Simulation summary

F on O's site in amorphous InGaZnO4 of low density (4.75 g/cm³), mean over sites by HSE06 (relaxed in HSE06) (remark: a learned potential made the glass; not checked against measurements) -> reaction energy for filling the oxygen vacancy with ½F2 (charge state 0 → +1, Fermi level at the CBM, negative if favorable) -4.03 eV